| Crystal | Symmetry | Functional | Density of states N(E) averaged over approximately EF ± 0.4 eV [states/eV per atom] | Maximum zone-centre vibrational frequency of the computational cell [cm-1] |
|---|---|---|---|---|
| Bi2HfCa | C2/m, #12 | r²SCAN | 0.221 | 177.0 |